Computed values

r2SCAN+U run on nickel platinum rhodium oxide (NiPtRhO6) in P-31c, no. 163 finished: principal EFG component Vzz at the O site = -7.69 ×10²¹ V/m², oxygen electric field gradient (EFG) asymmetry parameter = 0.53, magnitude of the O quadrupole coupling constant = 4.76 MHz, highest O NQR frequency = 1.36 MHz
r2SCAN+rVV10 run on C2H12F6N2Si in Pnnm, no. 58 finished: principal EFG component Vzz at the C site = 4.17 ×10²¹ V/m², carbon electric field gradient (EFG) asymmetry parameter = 0.06